Calculated properties

Crystal; Case; Method; Remark; Result
gaseous Co(dmap)3; dmap: 1-dimethylamino-2-propoxo; PBE0-D3(BJ); a ground state's spin is unsure; "energy of the quintet relative to the triplet -10.3 kJ/mol; open-shell broken-symmetry singlet energy relative to the triplet 28.4 kJ mol⁻¹"
gaseous IrF5; -; r2SCAN-D4//ωB97X-D3(BJ); "a ground state's spin is unsure; strong spin-orbit coupling is left out"; energy of the quintet relative to the triplet -8.6 kJ/mol
gaseous TaEt; -; ωB97M(2)//PBE0-D3(BJ); -; "energy of the quintet relative to the triplet 31.6 kJ/mol; open-shell broken-symmetry singlet energy relative to the triplet 29.8 kJ mol⁻¹"
gaseous Ta(OH); -; ωB97M-V//PBE0-D3(BJ); spin-orbit coupling is treated only roughly; "energy of the quintet relative to the triplet 59.8 kJ/mol; open-shell broken-symmetry singlet energy relative to the triplet 35.7 kJ mol⁻¹"
gaseous TaF; -; r2SCAN-D4//PBE0-D3(BJ); "spin-orbit coupling is treated only roughly; the program warned about an electronic state"; "energy of the quintet relative to the triplet 7.7 kJ/mol; open-shell broken-symmetry singlet energy relative to the triplet -0.8 kJ mol⁻¹"